Simulation summary

1. B6Ba3Ca2N12Na2Sr3 [R-3m], (12-32)-oriented surface: r2SCAN meta-GGA (remark: perhaps lowered by a distortion) surface energy 1.0 J/m²
2. Ti2CuSb3 [P-4m2]: r2SCAN meta-GGA shear modulus 54 GPa, Young's modulus 138 GPa
3. B2C4Ta5 [P6_3/mmc]: r2SCAN meta-GGA volume 11 Å³ per atom
4. BaCuSi [P2_13], (201)-oriented surface: r2SCAN meta-GGA work function 3.0 eV
5. Co5Mo6Si2 [C2/m]: DFT (PBEsol) magnetic moment 0.0 μB per atom
6. InK2Sc3Se6 [C2/m], neutral selenium-site vacancy (V_{Se}), Se-rich: r2SCAN meta-GGA formation energy 3.9 eV
7. CoFe6Sb4 [P4/mmm]: r2SCAN meta-GGA largest atomic moment 3.02 μB, magnetisation 1.07 T, size of the spin polarisation at Fermi level 54 %, lead of parallel spins over the best other order 77 meV per magnetic atom
8. Al2Cu3Y [P6/mmm]: r2SCAN meta-GGA formation energy -0.4 eV per atom